DFT results

## a-Ta3N5, reaction Ta-N + CH3OH → Ta-OCH3 + H-N of one molecule with one Ta-N bond, site: one bond selected for low TS energy, length: 2.11 Å, attacked Ta neighbours: 6 N, leaving N neighbours: 4 Ta, angles to the bond at N: 95°, 119°, 148°
r2SCAN+rVV10 results
remark: a learned potential made the glass; other bonds change too; the attacked bond doesn't fully break
ZPE correction to the barrier measured from the separated reactants (free gas and empty glass): 0.00 eV
ZPE-corrected minus uncorrected reaction energy (both measured from the free gas and the empty glass): 0.14 eV

## amorphous Si28B24N54C8H10 cell representing SiBCN with 8 at.% H, reaction B-N + HBr → B-Br + H-N of one molecule with one B-N bond, for a typical B–N bond of 1.44 Å, with 2 N and 1 C neighbors on the attacked B and 2 B and 1 Si on the leaving N, whose other bonds make angles of 98° and 129° with this bond
r2SCAN+rVV10 results
remark: the glass is a bond-switching model; this glass's gap and easiest reactions may be those of defects; the attacked bond doesn't fully break
ZPE correction to the barrier measured from the separated reactants (free gas and empty glass): 0.01 eV
ZPE-corrected minus uncorrected reaction energy (both measured from the free gas and the empty glass): 0.20 eV

## a-ZrSiO4, reaction Si-O + H2 → Si-H + H-O of one molecule with one Si-O bond, for cleavage of an individual 1.61 Å Si–O bond chosen for a low-lying transition state, target Si bearing 4 O, departing O shared by 1 Si and 1 Zr, bridging angle 126°
r2SCAN+rVV10 results
remark: a learned potential made the glass; other bonds change too; rough, as the saddle's unstable mode wasn't resolved; the attacked bond doesn't fully break
ZPE correction to the barrier measured from the separated reactants (free gas and empty glass): 0.21 eV

## amorphous Zr2Al2O7, reaction Al-O + H2 → Al-H + H-O of one molecule with one Al-O bond, at one 1.81 Å bond picked for a low product, with the attacked Al bonded to 5 O, and the leaving O to 2 Al and 1 Zr at angles of 104° and 136° to the bond
r2SCAN+rVV10 results
remark: a learned potential made the glass; the attacked bond doesn't fully break
ZPE correction to the barrier measured from the separated reactants (free gas and empty glass): 0.17 eV

## sp²-bonded a-BN, reaction B-N + H2S → B-SH + H-N of one molecule with one B-N bond, local geometry of one site picked for low-energy transition and final states: 1.48 Å bond from the attacked B (3 N ligands) to the leaving N (bound to 3 B, angles to the bond 102° and 143°)
r2SCAN+rVV10 results
remark: the glass is a bond-switching model; the highest of 2 saddles
ZPE correction to the barrier measured from the separated reactants (free gas and empty glass): 0.07 eV

## a-La2O3, reaction La-O + H2O → La-OH + H-O of one molecule with one La-O bond, reaction at one typical 2.34 Å bond, where the attacked La has 7 O ligands and the departing O binds 4 La at 96°, 102° and 102° to that bond
r2SCAN+rVV10 results
remark: a learned potential made the glass; other bonds change too; rough, as the saddle's unstable mode wasn't resolved; the attacked bond doesn't fully break
ZPE correction to the barrier measured from the separated reactants (free gas and empty glass): 0.06 eV

## β-phase Si3N4(0001) with surface group densities of 6.0 nm⁻² (NH2) and 6.0 nm⁻² (NH), reaction N-SiH(NMe2)2* + NH2 → N-SiH(NH2)(NMe2)* + NMe2 (ligand's substitution by a radical; following N-H* + SiH(NMe2)3 → N-SiH(NMe2)2* + HNMe2; the grafted Si is bonded to one NH of the surface), surface supercell of 1.50 nm²
r2SCAN+rVV10 results
ΔE_ZPE of the TS with respect to the separated reactants: 0.13 eV
zero-point vibrational energy (ZPVE) correction to the reaction energy between separated reactants and separated products: 0.05 eV

## amorphous silicon nitride with excess silicon and 13 at.% incorporated H (SiN:H, simulated as Si52N56H16), reaction Si-Si + NH3 → Si-NH2 + H-Si of one molecule with one Si-Si bond, at one 2.37 Å bond picked as typical, with the attacked Si bonded to 2 N and 2 Si, and the leaving Si to 1 H, 2 N and 1 Si at angles of 100°, 114° and 119° to the bond
r2SCAN+rVV10 results
remark: the glass is a bond-switching model; other bonds change too; the highest of 2 saddles; a higher saddle may lie on the way
ZPE correction to the barrier measured from the separated reactants (free gas and empty glass): 0.01 eV